Computed values

ScTa4Fe5 (space group P4/mmm)
functional: MACE-MPA-0 (machine-learned potential)
shear modulus (Hill average): 76.63 GPa
Young's modulus (Hill average): 201.2 GPa
elastic constant C11: 291.1 GPa
elastic constant C12: 131.5 GPa
elastic constant C13: 121.7 GPa
elastic constant C33: 283.8 GPa

Ti4ZrSiN2 (space group P-6m2)
functional: PET-OMat-S (machine-learned potential)
shear modulus (Hill average): 36.98 GPa
Young's modulus (Hill average): 102.2 GPa
elastic constant C11: 196.2 GPa
elastic constant C12: 154.9 GPa
elastic constant C13: 86.97 GPa
elastic constant C33: 252.2 GPa

Ag₇Ni₃ (space group C2/m)
functional: EAM (force field)
shear modulus (Hill average): 30.68 GPa
Young's modulus (Hill average): 84.25 GPa
Poisson's ratio (Hill average): 0.373
longitudinal speed of sound in a polycrystal: 3.902 km/s
transverse speed of sound in a polycrystal: 1.756 km/s
elastic Debye temperature: 236.3 K

Ni9PdSn2 (space group P4/mmm)
functional: MACE-MPA-0 (machine-learned potential)
shear modulus (Hill average): 78.53 GPa
Young's modulus (Hill average): 204.6 GPa
elastic constant C11: 251.2 GPa
elastic constant C12: 136.6 GPa
elastic constant C13: 138.8 GPa
elastic constant C33: 227.9 GPa

ordered CaIn₀.₈Al₀.₂ (space group P4/mmm)
functional: PET-OMAD-S (machine-learned potential)
shear modulus (Hill average): 18.55 GPa
Young's modulus (Hill average): 47.84 GPa
elastic constant C11: 46.19 GPa
elastic constant C12: 32.77 GPa
elastic constant C13: 34.70 GPa
elastic constant C33: 44.36 GPa

Sc₂Co₃Si (space group P6₃/mmc)
functional: PBEsol
shear modulus (Hill average): 86.97 GPa
Young's modulus (Hill average): 223.1 GPa
elastic constant C11: 316.2 GPa
elastic constant C12: 90.07 GPa
elastic constant C13: 107.6 GPa
elastic constant C33: 296.3 GPa

Sn₃ZrS₃Se₅ (space group Cm)
functional: MACE-MPA-0+D3(BJ) (machine-learned potential)
shear modulus (Hill average): 17.97 GPa
Young's modulus (Hill average): 44.56 GPa
Poisson's ratio (Hill average): 0.240

Al₄NP₂As (space group Pm), in the unit cell of Ga₄NP₂As
functional: GFN1-xTB (tight binding)
shear modulus (Hill average): 32.47 GPa
Young's modulus (Hill average): 80.77 GPa
Poisson's ratio (Hill average): 0.244
longitudinal speed of sound in a polycrystal: 6.019 km/s
transverse speed of sound in a polycrystal: 3.504 km/s
elastic Debye temperature: 424.2 K

Sr₃Mg₃In₂Ga (space group P6̄2m)
functional: PBEsol
shear modulus (Hill average): 18.46 GPa
Young's modulus (Hill average): 46.96 GPa
elastic constant C11: 52.24 GPa
elastic constant C12: 21.10 GPa
elastic constant C13: 29.71 GPa
elastic constant C33: 43.23 GPa

Nb₅Cu₂ (space group I4/mmm)
functional: r2SCAN
remark: doubtful
shear modulus (Hill average): 34.98 GPa
Young's modulus (Hill average): 98.27 GPa
Poisson's ratio (Hill average): 0.405
longitudinal speed of sound in a polycrystal: 5.047 km/s
transverse speed of sound in a polycrystal: 2.020 km/s
elastic Debye temperature: 268.3 K

GaIn5As3Sb3 (space group Pmm2)
functional: SevenNet-l3i5 (machine-learned potential)
shear modulus (Hill average): 17.37 GPa
Young's modulus (Hill average): 45.76 GPa
Poisson's ratio (Hill average): 0.317
Vickers hardness (empirical estimate): 2.623 GPa
longitudinal speed of sound in a polycrystal: 3.475 km/s
transverse speed of sound in a polycrystal: 1.798 km/s

Mn₃Ru₃Pt₂Ni₂ (space group P4mm)
functional: PET-OMat-S (machine-learned potential)
remark: not the ground state
shear modulus (Hill average): 83.66 GPa
Young's modulus (Hill average): 218.8 GPa
elastic constant C11: 313.6 GPa
elastic constant C12: 88.99 GPa
elastic constant C13: 160.0 GPa
elastic constant C33: 261.8 GPa

TiAgAl₃ (space group P3m1)
functional: PET-MAD-S 1.6 (machine-learned potential)
shear modulus (Hill average): 44.42 GPa
Young's modulus (Hill average): 115.8 GPa
elastic constant C11: 159.7 GPa
elastic constant C12: 71.81 GPa
elastic constant C13: 59.59 GPa
elastic constant C33: 180.5 GPa

ordered SnCdSe₁.₅Te₀.₅ (space group C2/m)
functional: r2SCAN
shear modulus (Hill average): 24.53 GPa
Young's modulus (Hill average): 64.05 GPa
Poisson's ratio (Hill average): 0.306
longitudinal speed of sound in a polycrystal: 3.670 km/s
transverse speed of sound in a polycrystal: 1.942 km/s
elastic Debye temperature: 217.1 K

ScZnGa (space group P6̄2m)
functional: PET-OMat-S (machine-learned potential)
shear modulus (Hill average): 30.72 GPa
Young's modulus (Hill average): 81.20 GPa
elastic constant C11: 127.5 GPa
elastic constant C12: 34.05 GPa
elastic constant C13: 71.69 GPa
elastic constant C33: 78.09 GPa

Mg₂Hg₄Se₄TeS (space group Cm)
functional: PET-OMat-S (machine-learned potential)
shear modulus (Hill average): 14.47 GPa
Young's modulus (Hill average): 38.89 GPa
Poisson's ratio (Hill average): 0.344
longitudinal speed of sound in a polycrystal: 3.141 km/s
transverse speed of sound in a polycrystal: 1.533 km/s
elastic Debye temperature: 165.3 K

Co₂PtPd (space group Pmmm)
functional: PET-OMat-S (machine-learned potential)
shear modulus (Hill average): 88.80 GPa
Young's modulus (Hill average): 222.2 GPa
Poisson's ratio (Hill average): 0.251
longitudinal speed of sound in a polycrystal: 4.531 km/s
transverse speed of sound in a polycrystal: 2.611 km/s
elastic Debye temperature: 363.7 K

O (space group Cmcm), initial space group Cmcm
functional: optB88-vdW
shear modulus (Hill average): 7.73 GPa
Young's modulus (Hill average): 20.57 GPa
Poisson's ratio (Hill average): 0.331

Co₄ZnGa₃ (space group P4/mmm)
functional: PET-OMat-S (machine-learned potential)
shear modulus (Hill average): 78.11 GPa
Young's modulus (Hill average): 203.2 GPa
elastic constant C11: 231.6 GPa
elastic constant C12: 143.4 GPa
elastic constant C13: 135.9 GPa
elastic constant C33: 235.8 GPa

Mn₅V₃ (space group Cmmm)
functional: MACE-MPA-0 (machine-learned potential)
shear modulus (Hill average): 89.70 GPa
Young's modulus (Hill average): 233.9 GPa
Poisson's ratio (Hill average): 0.303
longitudinal speed of sound in a polycrystal: 6.500 km/s
transverse speed of sound in a polycrystal: 3.452 km/s
elastic Debye temperature: 504.6 K

AuZn₃ (space group Pmm2)
functional: PET-OMAD-S (machine-learned potential)
shear modulus (Hill average): 29.37 GPa
Young's modulus (Hill average): 80.93 GPa
Poisson's ratio (Hill average): 0.378
longitudinal speed of sound in a polycrystal: 3.658 km/s
transverse speed of sound in a polycrystal: 1.620 km/s
elastic Debye temperature: 222.8 K

Co₂Pd₂Pt₃ (space group Imm2)
functional: EAM (force field)
shear modulus (Hill average): 72.29 GPa
Young's modulus (Hill average): 198.5 GPa
Poisson's ratio (Hill average): 0.373
longitudinal speed of sound in a polycrystal: 4.753 km/s
transverse speed of sound in a polycrystal: 2.139 km/s
elastic Debye temperature: 299.8 K

RhCo2Cu2Al5 (space group C2/m)
functional: MACE-MPA-0 (machine-learned potential)
shear modulus (Hill average): 64.63 GPa
Young's modulus (Hill average): 167.2 GPa
Poisson's ratio (Hill average): 0.293
longitudinal speed of sound in a polycrystal: 6.133 km/s
transverse speed of sound in a polycrystal: 3.316 km/s
elastic Debye temperature: 461.2 K

Pb₂Sc₂S₃Po₂ (space group P3̄m1)
functional: r²SCAN+rVV10
shear modulus (Hill average): 10.95 GPa
Young's modulus (Hill average): 29.96 GPa
elastic constant C11: 67.33 GPa
elastic constant C12: 38.00 GPa
elastic constant C13: 23.90 GPa
elastic constant C33: 46.35 GPa